1. Cu alloyed with N (T = 650 K): r2SCAN free energy change per solute atom on segregation from the bulk to grain boundaries -0.598 eV, segregation energy at the most favorable site -0.872 eV, volume increase per atom of solute in solid solution 9.88 Å3